Simulation summary

Task: estimate the PBE result for a substitutional Ga impurity at the Sn site (Ga(Sn)) in a sheet of SnPS3 (substitution level 1/6).
Answer: cell spin magnetic moment 1 Bohr magnetons and largest local magnetic moment (spin contribution) 0.289 Bohr magnetons

Q: What does PBE+D3(BJ) give for Sb substituting for Se in Ga2TeSe in P63mc (1 in 8) (remark: doubtful: the moment doesn't fit the electron count, so bands are partly filled on this k-mesh)?
A: The cell spin magnetic moment is 0.555 Bohr magnetons and the largest local magnetic moment (spin contribution) is 0.050 Bohr magnetons.

Task: estimate the LDA result for a neutral Si vacancy in β-Si3N4 in P63/m (28-atom cell) (remark: doubtful: the moment doesn't fit the electron count, so bands are partly filled on this k-mesh).
Answer: cell spin magnetic moment 3.626 Bohr magnetons and largest local magnetic moment (spin contribution) 0.862 Bohr magnetons

Q: What does PBE give for Ti substituting for Nb in Li2TaNbO6 in R3 (1 in 4)?
A: The cell spin magnetic moment is 0.999 Bohr magnetons and the largest local magnetic moment (spin contribution) is 0.095 Bohr magnetons.

Task: estimate the PBE result for a neutral Zr vacancy (V(Zr)) (6-fold site) in orthorhombic ordered Zr1.5Hf1.5N4 in No. 44 (cell size N_atoms = 28) (remark: doubtful).
Answer: cell spin magnetic moment 1.974 Bohr magnetons

Task: estimate the PBEsol result for a substitutional C impurity at the N site (C(N)) (next to 1 Al and 3 Ga) in trigonal indium gallium aluminum nitride (InGaAlN3) in No. 156 (dopant: C, 16.7%) (remark: doubtful).
Answer: cell spin magnetic moment 0.158 Bohr magnetons and largest local magnetic moment (spin contribution) 0.046 Bohr magnetons

Q: What does PBEsol give for a substitutional As impurity at the Te site (As(Te)) in hexagonal indium(II) telluride (InTe) in No. 194 (substitution level 1/16) (remark: doubtful)?
A: The cell spin magnetic moment is 0.000 Bohr magnetons and the largest local magnetic moment (spin contribution) is 0.000 Bohr magnetons.

Task: estimate the r²SCAN result for Se substituting for Br in RbSn2AsBr2 in P-6m2 (1 in 8) (remark: doubtful: the moment doesn't fit the electron count, so bands are partly filled on this k-mesh).
Answer: cell spin magnetic moment 0.621 Bohr magnetons and largest local magnetic moment (spin contribution) 0.063 Bohr magnetons

Task: estimate the PBEsol result for Zr substituting for V in K2MnV2O7 in P-421m (1 in 4).
Answer: cell spin magnetic moment 8.998 Bohr magnetons and largest local magnetic moment (spin contribution) 4.093 Bohr magnetons

Q: What does r²SCAN give for a neutral Zn vacancy (site 1 of 4) in CdZn4S5 in Cm (30-atom cell) (remark: doubtful: the moment doesn't fit the electron count, so bands are partly filled on this k-mesh)?
A: The cell spin magnetic moment is 0.971 Bohr magnetons and the largest local magnetic moment (spin contribution) is 0.139 Bohr magnetons.

Q: What does PBEsol give for a neutral Ga antisite on the Sr site (Ga(Sr)) in orthorhombic strontium lanthanum gallate (SrLaGaO4) in No. 44 (biaxially strained by -1.5% in the (100) plane, cell of 35 atoms)?
A: The cell spin magnetic moment is 1 Bohr magnetons.

Q: What does PBEsol+D3(BJ) give for a neutral N vacancy (V(N)) (site 1 of 2) in β-trigermanium tetranitride (cell size N_atoms = 28) (remark: doubtful)?
A: The cell spin magnetic moment is 0.454 Bohr magnetons and the largest local magnetic moment (spin contribution) is 0.029 Bohr magnetons.

Q: What does r²SCAN give for a substitutional Hg impurity at the Al site (Hg(Al)) (site 2 of 2) in monoclinic cadmium aluminum oxide (CdAl4O7) in No. 15 (dopant: Hg, 12.5%)?
A: The cell spin magnetic moment is 1 Bohr magnetons and the largest local magnetic moment (spin contribution) is 0.187 Bohr magnetons.

Q: What does LDA give for a neutral F interstitial in MgZnO2 in R-3m (28-atom cell)?
A: The cell spin magnetic moment is 1 Bohr magnetons and the largest local magnetic moment (spin contribution) is 0.397 Bohr magnetons.

Q: What does AM05 give for Ni substituting for Cu in delafossite CuInO2 in R-3m (1 in 7)?
A: The cell spin magnetic moment is 1.074 Bohr magnetons and the largest local magnetic moment (spin contribution) is 0.878 Bohr magnetons.

Task: estimate the LDA result for a neutral S-on-W antisite in 2H-WSSe in P63mc (24-atom cell) (remark: doubtful: the moment doesn't fit the electron count, so bands are partly filled on this k-mesh).
Answer: cell spin magnetic moment 0.562 Bohr magnetons and largest local magnetic moment (spin contribution) 0.127 Bohr magnetons